DFT results

free-standing (001) slab of tetragonal (P42/nmc) ZrO2 with 8 cation layers, indexed on a 3.6 × 3.6 × 5.2 Å cell, with 2 H2O taken up on each face per 26 Å² cell by one-shot HSE06 on r2SCAN+rVV10 orbitals and geometries (remark: not checked against measurements; it may have no barrier to the lower form; sensitive to the arrangement of H; only metastable) -> ionisation energy minus that of the adsorbate-free film (taken from the bulk valence band edge, mean of both sides) -1.29 eV
free-standing (110) slab of tetragonal (P42/nmc) HfO2 with 2 cation layers, indexed on a 3.6 × 3.6 × 5.2 Å cell, with 2 H2O taken up on each face per 26 Å² cell by HSE06 on r2SCAN+rVV10 geometries (remark: not checked against measurements; the bare film was held to its symmetry; sensitive to the arrangement of H) -> ionisation energy minus that of the adsorbate-free film (taken from the bulk valence band edge, mean of both sides) -1.91 eV